First-principles data

Within RPBE//rev-vdW-DF2, the reaction cyclo[C(CH)CHCHCHCHCH]* → cyclo[C(C)CHCHCHCHCH]* + H* on Mo(110) (remark: not checked against measurements) is found to have a reaction energy (each species adsorbed separately) of -0.24 eV.
the aqueous cleavage of the Si-N bond of SiCl(OH)2-NHSiH3 (a cluster model of nitride with leftover Cl) by water (+3 explicit H2O, pure H2O, associative) was studied in DLPNO-CCSD(T)/CBS//B3LYP-D4 plus ωB97M-V/SMD solvation (remark: this method missed its lab check; the change with temperature is unreliable; ωB97M-V's Si-N barriers are far below those from measured etch rates), where its log10 of the Eyring rate per bond in s⁻¹ (80 °C, in pure water) equals 1.5 and its log10 of the Eyring rate per bond in s⁻¹ (160 °C, in pure water) equals 1.8.